Within DFT (r2SCAN), InAlP2 (P-4m2) with Mg on 3.12% of the Al sites (3.4×10²⁰ cm⁻³) (ordered alloy, periodic array of neutral dopants, at the undoped r2SCAN lattice, no spin-orbit coupling) (remark: not checked against measurements) is found to have an energy of the electron valley a fraction 0.21 from Γ toward Z, referenced to the CBM, undoped host of 0.133 eV, a change on doping of the conduction-band valley energy at 0.21 from Γ to Z relative to E_C of -0.001 eV, an energy of the R-point conduction-band valley above the conduction-band minimum (undoped host) of 0.264 eV and a doping-induced change in the R conduction-valley energy relative to the CBM of -0.009 eV.

InAlP2 (P-4m2) with Se on 6.25% of the P sites (1.4×10²¹ cm⁻³) (ordered alloy, periodic array of neutral dopants, at the undoped r2SCAN lattice, no spin-orbit coupling) was studied in DFT (r2SCAN) (remark: not checked against measurements), where its energy of the electron valley a fraction 0.21 from Γ toward Z, referenced to the CBM, undoped host equals 0.133 eV, its change on doping of the conduction-band valley energy at 0.21 from Γ to Z relative to E_C equals -0.011 eV, its energy of the R-point conduction-band valley above the conduction-band minimum (undoped host) equals 0.264 eV and its doping-induced change in the R conduction-valley energy relative to the CBM equals -0.039 eV.

InAlP2 (P-4m2) with Mg on 6.25% of the Al sites (6.8×10²⁰ cm⁻³) (ordered alloy, periodic array of neutral dopants, at the undoped r2SCAN lattice, no spin-orbit coupling) was studied in DFT (r2SCAN) (remark: not checked against measurements), where its energy of the electron valley a fraction 0.21 from Γ toward Z, referenced to the CBM, undoped host equals 0.133 eV, its change on doping of the conduction-band valley energy at 0.21 from Γ to Z relative to E_C equals 0.001 eV, its energy of the R-point conduction-band valley above the conduction-band minimum (undoped host) equals 0.264 eV and its doping-induced change in the R conduction-valley energy relative to the CBM equals -0.017 eV.